Simulation summary

atomic sulfur incorporated interstitially just below the Si-terminated (10-12) facet of TaSi2 (S in its lowest-energy position at 2.15–4.3 Å depth, 1.0 atoms nm⁻²) was studied in BEEF-vdW on rescaled rev-vdW-DF2 geometries (remark: the same calculation in rev-vdW-DF2 missed its lab check on pure metals; a host atom moved far off its site; metastable, as a structure with a displaced host atom lies over 1 eV lower), where its reaction energy for H2S(g) → S(absorbed) + H2(g) (negative if exothermic) equals 4.58 eV and its relative energy vs. surface S equals 6.64 eV.
Within HISS, a near-interface Si dangling bond (three Si–C back bonds) in model 2 of polar-face 4H-SiC/SiO2 after Cl addition (in the 4H-SiC, 0.8 Å away from interface 1 with SiO2, Si face (0001)) (remark: one site in one model; the site was built around H, so may be tight; a lower structure may be missing; not checked against measurements) is found to have a binding energy of Cl relative to a free Cl atom (positive if bound), charge state 0 before and after binding of 2.68 eV, an energy gained on binding a free Cl atom with the Fermi level at the top of the 4H-SiC valence band of 0.61 eV, an energy cost of removing the bound Cl as a free atom with E_F at mid-gap of 4H-SiC of 2.45 eV and a Cl binding energy relative to the gas-phase atom (positive when bound, electron chemical potential at the 4H-SiC CBM) of 2.44 eV.
Within PBEsol with a finer k-mesh on r²SCAN+rVV10 geometries, a short-circuited Ru(0001)/ZrO2(111)/Ru(0001) capacitor with a polar Pca2_1 film (6 cation planes thick, hcp Ru strained to fit the film, abrupt single-domain model, polarization counted from cubic fluorite, polarized from bottom to top, with one O vacancy just above cation plane 4 from the bottom (by its place in the cubic fluorite), on a site that is threefold in the bulk, one per 46 Å², neutral cell) (remark: not checked against measurements; an energy is sensitive to spin) is found to have an uncorrected vacancy formation energy referenced to O2 at 0 K of 5.89 eV.
Within LAK on r²SCAN geometries, an O atom (bonded to 1 In and 2 Ga; 2.57 Å from the defect) at interstitial H (charge -1; as a hydroxyl; nearest metals Ga at 2.5 Å, In at 2.7 Å, Ga at 3.1 Å, In at 3.2 Å and Ga at 3.2 Å) in indium gallium oxide (amorphous, 1 In per 2 Ga) (remark: such values missed their lab check; a learned potential made the glass; the structure isn't a minimum in HSE06; metals trap two of the electrons, and in HSE06 such forms are almost never as stable as charge +1; includes a lasting rearrangement of the glass) is found to have a ¹⁷O quadrupolar coupling constant C_Q of 4.75 MHz.